Calculated properties

Calculations on Ga on Zr's site in ZrO2 in P42/nmc (with the pure elements as reservoirs) with r²SCAN with HSE06 band edges (remark: not checked against measurements) yield a formation energy (E_F = E_g/2) of 5.75 eV and a favoured charge state with the Fermi energy at the middle of the band gap of -1 e.
With HSE06, we obtain for N on Se's site in cristobalite-like GeSe2 in I-42d (with the pure elements as reservoirs) (remark: a lower state may be missing; not checked against measurements) a formation energy (E_F = E_g/2) of 2.01 eV, a favoured charge state with the Fermi energy at the middle of the band gap of -1 e, a formation energy at the VBM for charge state +1 of 2.56 eV, a formation energy at the VBM for charge state 0 of 2.69 eV and a formation energy at the VBM for charge state -1 of 3.25 eV.
Calculations on Au incorporated on the Zn sublattice in ZnInGaO4 in R3m, rhombohedral (Δμ_i = 0 for all elements, relative to the elemental phases) with rev-vdW-DF2 with HSE06 band edges (remark: not checked against measurements) yield a formation energy (E_F = E_g/2) of 4.20 eV and a favoured charge state with the Fermi energy at the middle of the band gap of 1 e.
With rev-vdW-DF2 with HSE06 band edges, we obtain for B incorporated on the Ga sublattice in corundum-type Ga2O3 (Δμ_i = 0 for all elements, relative to the elemental phases) (remark: not checked against measurements) a formation energy (E_F = E_g/2) of 0.08 eV and a favoured charge state with the Fermi energy at the middle of the band gap of 0.00 e.
With HSE06, we obtain for F on O's site in rutile TiO2 in P42/mnm (with the pure elements as reservoirs) (remark: not checked against measurements) a formation energy (E_F = E_g/2) of -2.01 eV, a favoured charge state with the Fermi energy at the middle of the band gap of 1 e, a formation energy at the VBM for charge state +1 of -3.72 eV and a formation energy at the VBM for charge state 0 of -0.51 eV.
Calculations on Mg on Ta's site in B-Ta2O5 in C2/c (with the pure elements as reservoirs) with r²SCAN with HSE06 band edges (remark: not checked against measurements) yield a formation energy (E_F = E_g/2) of 4.81 eV and a favoured charge state with the Fermi energy at the middle of the band gap of -3 e.
With r²SCAN with HSE06 band edges, we obtain for C incorporated on the O sublattice in rhombohedral YOF in R-3m, rhombohedral (optimal growth conditions for doping, C at -0.14 eV and O at -5.94 eV on a chemical-potential scale where the pure elements are 0) (remark: not checked against measurements) a formation energy (E_F = E_g/2) of 3.77 eV.
With HSE06, we obtain for Zr incorporated on the Sn sublattice in tetragonal rutile SnO2 (Δμ_i = 0 for all elements, relative to the elemental phases) (remark: a hybrid suits this metal reservoir poorly; not checked against measurements) a formation energy (E_F = E_g/2) of -5.36 eV, a favoured charge state with the Fermi energy at the middle of the band gap of 0.00 e and a formation energy at the VBM for charge state 0 of -5.36 eV.
With r²SCAN with HSE06 band edges, we obtain for interstitial Al in tetragonal perovskite BaTiO3 (Δμ_i = 0 for all elements, relative to the elemental phases) (remark: the perfect host is probably unstable at 0 K; a lower state may be missing; not checked against measurements) a formation energy (E_F = E_g/2) of -2.06 eV and a favoured charge state with the Fermi energy at the middle of the band gap of 3 e.
Calculations on Sb on Y's site in YAl3N4 in Cm (an ordered alloy, with the pure elements as reservoirs) with rev-vdW-DF2 with HSE06 band edges (remark: not checked against measurements) yield a formation energy (E_F = E_g/2) of 3.59 eV and a favoured charge state with the Fermi energy at the middle of the band gap of 2 e.
Calculations on Si incorporated on the Sb sublattice in AlSb (Δμ_i = 0 for all elements, relative to the elemental phases) with rev-vdW-DF2 with HSE06 band edges (remark: not checked against measurements) yield a formation energy (E_F = E_g/2) of 0.53 eV and a favoured charge state with the Fermi energy at the middle of the band gap of -1 e.
Calculations on Si on Se's site in monoclinic As2Se3 in P21/c (on the 4e site with 2 As neighbours at a mean 2.43 Å, with the pure elements as reservoirs) with HSE06 (remark: not checked against measurements) yield a formation energy (E_F = E_g/2) of 1.91 eV, a favoured charge state with the Fermi energy at the middle of the band gap of 0.00 e, a formation energy at the VBM for charge state +2 of 0.26 eV, a formation energy at the VBM for charge state +1 of 1.08 eV, a formation energy at the VBM for charge state 0 of 1.91 eV and a formation energy at the VBM for charge state -1 of 3.14 eV.
With r²SCAN with HSE06 band edges, we obtain for interstitial Ar in bixbyite In2O3 in Ia-3 (with the pure elements as reservoirs) (remark: a lower state may be missing; not checked against measurements) a formation energy (E_F = E_g/2) of 5.16 eV and a favoured charge state with the Fermi energy at the middle of the band gap of 0.00 e.
Calculations on Ni on Ge's site in zinc-blende GeSi in F-43m (with the pure elements as reservoirs) with HSE06 (remark: a hybrid suits this metal reservoir poorly; not checked against measurements) yield a formation energy (E_F = E_g/2) of 1.66 eV, a favoured charge state with the Fermi energy at the middle of the band gap of -1 e, a formation energy at the VBM for charge state 0 of 1.80 eV, a formation energy at the VBM for charge state -1 of 2.21 eV and a formation energy at the VBM for charge state -2 of 3.07 eV.
With r²SCAN+rVV10 with HSE06 band edges, we obtain for As incorporated on the Cd sublattice in cadmoselite (CdSe) (Δμ_i = 0 for all elements, relative to the elemental phases) (remark: not checked against measurements) a formation energy (E_F = E_g/2) of 2.19 eV and a favoured charge state with the Fermi energy at the middle of the band gap of 1 e.
Calculations on interstitial H in ferroelectric LiNbO3 in R3c, rhombohedral (Δμ_i = 0 for all elements, relative to the elemental phases) with rev-vdW-DF2 with HSE06 band edges (remark: a lower state may be missing; not checked against measurements) yield a formation energy (E_F = E_g/2) of -0.72 eV and a favoured charge state with the Fermi energy at the middle of the band gap of 1 e.
Calculations on Ag incorporated on the Al sublattice in AlAs (Δμ_i = 0 for all elements, relative to the elemental phases) with r²SCAN with HSE06 band edges + a polaron self-interaction correction (remark: not checked against measurements) yield a formation energy (E_F = E_g/2) of 2.88 eV and a favoured charge state with the Fermi energy at the middle of the band gap of -1 e.
With r²SCAN with HSE06 band edges, we obtain for Sn incorporated on the C sublattice in 4H-SiC in P63mc, hexagonal (Wyckoff 2b, 4 × Si at ⟨d⟩ = 1.88 Å, all Δμ = 0 relative to the elements) (remark: not converged with the cell's size; not checked against measurements) a formation energy (E_F = E_g/2) of 8.50 eV and a favoured charge state with the Fermi energy at the middle of the band gap of 0.00 e.
Calculations on C incorporated on the Cd sublattice in zinc-blende CdS in F-43m, cubic (Δμ_i = 0 for all elements, relative to the elemental phases) with HSE06 (remark: not checked against measurements) yield a formation energy (E_F = E_g/2) of 5.61 eV, a favoured charge state with the Fermi energy at the middle of the band gap of 2 e, a formation energy at the VBM for charge state +2 of 3.51 eV, a formation energy at the VBM for charge state +1 of 4.64 eV and a formation energy at the VBM for charge state 0 of 6.34 eV.
Calculations on Fe incorporated on the Si sublattice in α-Si3N4 (at the 6c position, 4 × N at ⟨d⟩ = 1.74 Å, Δμ = 0 for every species exchanged, relative to its elemental phase) with r²SCAN with HSE06 band edges (remark: not checked against measurements) yield a formation energy (E_F = E_g/2) of 3.42 eV and a favoured charge state with the Fermi energy at the middle of the band gap of -1 e.
Calculations on Cl incorporated on the S sublattice in ordered GeSe0.75S0.25 in P-1, triclinic (ordered alloy, chemical potentials referenced to the elemental phases) with HSE06 (remark: not checked against measurements) yield a formation energy (E_F = E_g/2) of 0.15 eV, a favoured charge state with the Fermi energy at the middle of the band gap of 1 e and a formation energy at the VBM for charge state +1 of -0.59 eV.
Calculations on Si incorporated on the Pb sublattice in tetragonal PbTiO3 in P4mm, tetragonal (Δμ_i = 0 for all elements, relative to the elemental phases) with HSE06 (remark: not checked against measurements) yield a formation energy (E_F = E_g/2) of -1.86 eV, a favoured charge state with the Fermi energy at the middle of the band gap of 2 e and a formation energy at the VBM for charge state +2 of -5.01 eV.
With rev-vdW-DF2 with HSE06 band edges, we obtain for H on Te's site in ZnTe in F-43m (with the pure elements as reservoirs) (remark: not checked against measurements) a formation energy (E_F = E_g/2) of 2.86 eV and a favoured charge state with the Fermi energy at the middle of the band gap of 1 e.
Calculations on P on Ga's site in CuAu-ordered GaAlAs2 in P-4m2 (an ordered alloy, with the pure elements as reservoirs) with r²SCAN with HSE06 band edges (remark: not checked against measurements) yield a formation energy (E_F = E_g/2) of 2.72 eV and a favoured charge state with the Fermi energy at the middle of the band gap of 1 e.